Calculated properties

DFT-PBEsol predicts that iridium atoms randomly occupying nickel lattice sites in NiAl (space group Pm-3m) (c = 2.8/100 per lattice site, or 6% relative to Ni sites only) has an atomic RMSD from ideal lattice sites of 0.04 Å and an ε_max, largest principal strain against the volume-matched perfect crystal, in any cell, ±2 pp of 0.2 %. DFT-PBEsol gives tantalum atoms randomly occupying aluminum lattice sites in CuAl2 (space group I4/mcm) (c = 2.9/100 per lattice site, or 4% relative to Al sites only) an atomic RMSD from ideal lattice sites of 0.10 Å and an ε_max, largest principal strain against the volume-matched perfect crystal, in any cell, ±2 pp of 0.6 %. DFT-PBEsol predicts that random vacancies on the Al sublattice of Al3Y (space group P6_3/mmc) (c = 6.2/100 per lattice site, or 8% relative to Al sites only) has an atomic RMSD from ideal lattice sites of 0.08 Å and an ε_max, largest principal strain against the volume-matched perfect crystal, in any cell, ±2 pp of 1.0 %. DFT-PBEsol gives aluminum atoms randomly occupying scandium lattice sites in Sc2Al (space group P6_3/mmc) (c = 5.9/100 per lattice site, or 9% relative to Sc sites only) an atomic RMSD from ideal lattice sites of 0.17 Å and an ε_max, largest principal strain against the volume-matched perfect crystal, in any cell, ±2 pp of 0.3 %. DFT-PBEsol gives platinum atoms randomly occupying ruthenium lattice sites in RuAl (space group Pm-3m) (c = 11.8/100 per lattice site, or 24% relative to Ru sites only) an atomic RMSD from ideal lattice sites of 0.06 Å and an ε_max, largest principal strain against the volume-matched perfect crystal, in any cell, ±2 pp of 0.2 %. DFT-PBEsol gives germanium atoms randomly occupying tantalum lattice sites in Ta (space group Im-3m) (6.0 for every 100 atomic sites of the perfect crystal) an atomic RMSD from ideal lattice sites of 0.06 Å and an ε_max, largest principal strain against the volume-matched perfect crystal, in any cell, ±2 pp of 0.5 %. DFT-PBEsol predicts that titanium atoms randomly occupying tungsten lattice sites in WC (space group P-6m2) (c = 11.8/100 per lattice site, or 24% relative to W sites only) has an atomic RMSD from ideal lattice sites of 0.03 Å and an ε_max, largest principal strain against the volume-matched perfect crystal, in any cell, ±2 pp of 0.8 %. DFT-PBEsol gives gallium atoms randomly occupying tungsten lattice sites in W (space group Im-3m) (12.0 for every 100 atomic sites of the perfect crystal) an atomic RMSD from ideal lattice sites of 0.04 Å and an ε_max, largest principal strain against the volume-matched perfect crystal, in any cell, ±2 pp of 0.2 %. DFT-PBEsol predicts that tungsten atoms randomly occupying titanium lattice sites in TiN (space group Fm-3m) (c = 12.0/100 per lattice site, or 24% relative to Ti sites only) has an atomic RMSD from ideal lattice sites of 0.09 Å and an ε_max, largest principal strain against the volume-matched perfect crystal, in any cell, ±2 pp of 0.3 %. DFT-PBEsol predicts that sulfur atoms randomly occupying aluminum lattice sites in Al3Sc (space group Pm-3m) (c = 2.9/100 per lattice site, or 4% relative to Al sites only) has an atomic RMSD from ideal lattice sites of 0.11 Å and an ε_max, largest principal strain against the volume-matched perfect crystal, in any cell, ±2 pp of 1.0 %.